We ran r2SCAN on Ba6NiPd2Au in R3 and found that its G is 9.1 GPa, its elastic modulus (E) is 23.8 GPa, its ν is 0.30, its ρ_calc is 5.34 g/cc, its bulk modulus −V(∂P/∂V) is 20.2 GPa and its universal anisotropic index is 0.24.